HSE06@PBE run on GaN, two-dimensional structure finished: ionization potential (IP) = 6.21 eV
PBE+D3(BJ) run on LuBiAl2O6 (space group Fm-3m) finished: atomic volume = 10.2 Å³/atom
LDA run on InAl2NSb2 (space group I-4m2) (remark: without LO-TO splitting) finished: maximum zone-center phonon frequency (no LO-TO splitting) = 366 cm-1
GGA-PBEsol run on PdPtGeSi (space group Pm), (001) biaxial strain, ε = -2% finished: longest Pt–X distance (X = first-shell neighbor) = 2.940 Å, εzz (z normal to the (001) plane) = 2.194 %
r²SCAN run on CoPbH3 (space group Cmcm), P = 2 GPa finished: average DOS within approximately ±0.2 eV of the Fermi level = 0.425 states/eV per atom
GGA-PBE run on ZrTiGe4O12 (space group C2), shear strain of +2.4% between the [001] and [010] directions (remark: doubtful) finished: smallest first-neighbour distance of germanium = 1.761 Å
EAM (force field) run on Ti2AgCu3 (space group P3m1) finished: lowest zone-centre optic mode frequency (negative when imaginary) = 47.99 cm-1
GGA-PBEsol run on TiNb4VN6 (space group Pmm2) finished: average DOS within approximately ±0.4 eV of the Fermi level = 0.528 states/eV per atom
GGA-PBE run on AlZr2NbO8 (space group I-4) finished: calculated band gap = 2.91 eV
r²SCAN run on AgInI2 (space group I4/mcm), (110) biaxial strain, ε = -1% finished: energy relative to the unstrained structure = 0.820 meV atom⁻¹, average in-plane stress (tensile positive) = -0.368 GPa
AM05 run on Hf3WO8 (space group C222) (remark: doubtful: a missing or small moment may come from starting with too little spin, or none) finished: average DOS within approximately ±0.4 eV of the Fermi level = 0.546 states/eV per atom
r²SCAN run on HfTe (space group P-6m2) finished: theoretical density = 10.88 g/cm^3, average nearest-neighbor distance = 2.893 Å, unit-cell edge length a = 3.746 Å, lattice constant c = 3.842 Å, average nearest-neighbor distance at the 6-coordinate Te site = 2.893 Å
GGA-PBE run on ordered AlP0.5As0.5 (space group Cm) finished: formation energy = -0.55 eV/atom
r2SCAN+SOC run on rocksalt WC finished: average DOS within approximately ±0.2 eV of the Fermi level = 0.530 states/eV per atom
GGA-PBEsol run on high quartz (SiO2), (0001) biaxial strain, ε = +1.6% finished: εzz (z normal to the (0001) plane) = -1.954 %
GGA-PBE run on CdNiSe2 (space group R3m) finished: atomic volume = 24.1 Å³/atom
GGA-PBEsol run on Mg2SSe (space group P3m1), at 1 GPa finished: calculated minimum direct band gap = 2.860 eV
PET-MAD-S 1.6+D3(BJ) (machine-learned potential) run on Sc3InAlN5 (space group I4mm) finished: atomic volume = 10.9 Å³/atom
CHGNet 0.3.0 (machine-learned potential) run on BaCaRuO4 (space group I4mm), -1% biaxial strain in the (001) plane finished: energy relative to the unstrained structure = 1.305 meV atom⁻¹, average in-plane stress (tensile positive) = -1.386 GPa
revPBE run on Rb4PtPdC4 (space group P-3m1) finished: calculated band gap = 1.44 eV
MACE-MPA-0 (machine-learned potential) run on BaPbHf2O6 (space group P4/mmm), (001) biaxial strain, ε = -1.5% finished: energy relative to the unstrained structure = 7.569 meV atom⁻¹, average in-plane stress (tensile positive) = -5.695 GPa
HSE run on Cu2InAlO4 (space group P-3m1), uniaxial [0001] strain of -0.5% finished: calculated minimum direct band gap = 3.214 eV
GGA-PBE run on ferruccite (NaBF4) (space group Cmcm) (remark: doubtful) finished: hole effective mass (harmonic mean over directions) = 7.462 m₀
GGA-PBEsol run on ordered W0.5Mo0.5Ni (space group Pmm2), +1.6% biaxial strain parallel to (100), zero out-of-plane strain finished: average nearest-neighbor distance = 2.612 Å, smallest first-neighbour distance of tungsten = 2.618 Å, longest W–X distance (X = first-shell neighbor) = 2.750 Å